DFT results

| compound | space group | system | functional | result |
|---|---|---|---|---|
| trigonal Na2Ni2Co3AlO12 | #157 | double counting: following, bands: pbesol, kelvin: 600 | PBEsol+DMFT at 600 K | relative change in resistivity for a tenfold reduction in the assumed scattering rate 40 %; paramagnetic-state power factor at 600 K from dynamical mean-field theory 2.9 μW/(cm K²); paramagnetic-state electron thermal conductivity at 600 K from dynamical mean-field theory 1.2 W/(m·K) |
| orthorhombic FeNiB2 | #31 | double counting: fixed, bands: r2scan, kelvin: 600 | r²SCAN+DMFT at 600 K with a fixed double counting | relative change in resistivity for a tenfold reduction in the assumed scattering rate 61 % |
| V2Mn5Co2Ga3 | I4mm | double counting: fixed, bands: r2scan, kelvin: 600 | r²SCAN+DMFT at 600 K with a fixed double counting | relative change in resistivity for a tenfold reduction in the assumed scattering rate 18 %; paramagnetic-state power factor at 600 K from dynamical mean-field theory 0.4 μW/(cm K²); paramagnetic-state electron thermal conductivity at 600 K from dynamical mean-field theory 6.9 W/(m·K) |
| Mn8GeSbTe4 | Cmmm | double counting: fixed, bands: r2scan, kelvin: 600 | r²SCAN+DMFT at 600 K with a fixed double counting | relative change in resistivity for a tenfold reduction in the assumed scattering rate 2 %; paramagnetic-state power factor at 600 K from dynamical mean-field theory 1.5 μW/(cm K²); paramagnetic-state electron thermal conductivity at 600 K from dynamical mean-field theory 1.2 W/(m·K) |
| orthorhombic TiV3Mn6Fe8Si6 | #47 | double counting: fixed, bands: r2scan, kelvin: 600 | r²SCAN+DMFT at 600 K with a fixed double counting | relative change in resistivity for a tenfold reduction in the assumed scattering rate 12 %; paramagnetic-state power factor at 600 K from dynamical mean-field theory 8.8 μW/(cm K²); paramagnetic-state electron thermal conductivity at 600 K from dynamical mean-field theory 1.8 W/(m·K) |
| orthorhombic CoPt3 | #65 | double counting: fixed, bands: pbesol, kelvin: 600 | PBEsol+DMFT at 600 K with a fixed double counting | relative change in resistivity for a tenfold reduction in the assumed scattering rate 48 % |
| orthorhombic Co5Pt | #65 | double counting: fixed, bands: r2scan, kelvin: 600 | r²SCAN+DMFT at 600 K with a fixed double counting | relative change in resistivity for a tenfold reduction in the assumed scattering rate 44 %; paramagnetic-state electron thermal conductivity at 600 K from dynamical mean-field theory 53.3 W/(m·K) |
| Mg2MnCu3Sb3 | Imm2 | double counting: fixed, bands: r2scan, kelvin: 600 | r²SCAN+DMFT at 600 K with a fixed double counting | relative change in resistivity for a tenfold reduction in the assumed scattering rate 27 %; paramagnetic-state electron thermal conductivity at 600 K from dynamical mean-field theory 5.5 W/(m·K) |
| tetragonal Na4Ca4Mn8Sn3Sb5 | #99 | double counting: following, bands: r2scan, kelvin: 600 | r²SCAN+DMFT at 600 K | relative change in resistivity for a tenfold reduction in the assumed scattering rate 75 % |
| hexagonal CrMnSi4 | #180 | double counting: fixed, bands: r2scan, kelvin: 600 | r²SCAN+DMFT at 600 K with a fixed double counting | relative change in resistivity for a tenfold reduction in the assumed scattering rate 56 % |
| Fe2MnSi | Fm-3m | double counting: fixed, bands: r2scan, kelvin: 600 | r²SCAN+DMFT at 600 K with a fixed double counting | relative change in resistivity for a tenfold reduction in the assumed scattering rate 10 %; paramagnetic-state power factor at 600 K from dynamical mean-field theory 4.2 μW/(cm K²); paramagnetic-state electron thermal conductivity at 600 K from dynamical mean-field theory 5.1 W/(m·K) |
| CuAl2-type iron digermanide | - | double counting: fixed, bands: r2scan, kelvin: 600 | r²SCAN+DMFT at 600 K with a fixed double counting | relative change in resistivity for a tenfold reduction in the assumed scattering rate 39 %; paramagnetic-state electron thermal conductivity at 600 K from dynamical mean-field theory 19.4 W/(m·K) |
| tetragonal KBa3Ti4H4O8 | #123 | double counting: following, bands: r2scan, kelvin: 600 | r²SCAN+DMFT at 600 K | relative change in resistivity for a tenfold reduction in the assumed scattering rate 41 %; paramagnetic-state electron thermal conductivity at 600 K from dynamical mean-field theory 4.8 W/(m·K) |
| cubic LiNi3O4 | #221 | double counting: following, bands: r2scan, kelvin: 600 | r²SCAN+DMFT at 600 K | relative change in resistivity for a tenfold reduction in the assumed scattering rate 6 %; paramagnetic-state electron thermal conductivity at 600 K from dynamical mean-field theory 3.8 W/(m·K) |
| hexagonal ScCoSn | #189 | double counting: fixed, bands: r2scan, kelvin: 600 | r²SCAN+DMFT at 600 K with a fixed double counting | relative change in resistivity for a tenfold reduction in the assumed scattering rate 82 % |
| perovskite gadolinium nickelate | #62 | - | r²SCAN+DMFT at 600 K | relative change in resistivity for a tenfold reduction in the assumed scattering rate 24 %; paramagnetic-state electron thermal conductivity at 600 K from dynamical mean-field theory 5.4 W/(m·K) |